Calculated properties

We ran DFT (PBEsol) on layered hexagonal (held flat) AlN with Ca on 16.7% of the cation sites and Si on 16.7% of the cation sites (clamped to the wurtzite phase's (0001) plane at +2% biaxial strain, one quasi-random Al32Ca8Si8N48 cell) (remark: not checked against measurements) and found that its cell parameter a is 3.251 Å and its c is 4.468 Å. We ran PBEsol on r²SCAN+rVV10 geometries on a t-HfO$_{2}$ (101) slab in vacuum (P42/nmc, 3 cation layers) (clean slab, indexed to a 3.6 × 3.6 × 5.2 Å bulk cell) (remark: not checked against measurements; it may have no barrier to the lower form; only metastable) and found that its γ$_{surf}$ (mean of both faces) is 1.23 J/m², its E$_{rel}$ (reference: bulk monoclinic P21/c) is 707.6 meV per cation and its size of the vacuum-level shift from one face to the other is 0.00 eV. When MoO2 adsorbed on Si-terminated Mo3Si(110) precovered with 11.8 O per nm² (1.35 nm² cell) is calculated with optB88-vdW//rev-vdW-DF2 (remark: the same calculation in rev-vdW-DF2 missed its lab check on clean surfaces; the surface itself rearranges; the layer rearranges into a higher form than its reference, and a lower one may exist; the layer has a lower arrangement that the search missed), the ΔE$_{ads}$ (negative for stable adsorption) is -5.25 eV and the adsorption energy difference from the bare surface (positive if weaker) is 0.51 eV. When Mg on Ga's site next to Se on As's site in zinc-blende GaAs (space group F-43m) (charge 0) is calculated with DFT (r2SCAN), the Ga Bader charge (mean of 3 atoms, 3.1 Å from defect centre) is 0.72 e, the As Bader charge (mean of 3 atoms, 3.2 Å from defect centre) is -0.94 e, the As Bader charge (mean of 5 atoms, 4.2 Å from defect centre) is -0.67 e, the As Bader charge (mean of 3 atoms, 5.0 Å from defect centre) is -0.66 e and the Ga Bader charge (mean of 2 atoms, 5.1 Å from defect centre) is 0.67 e.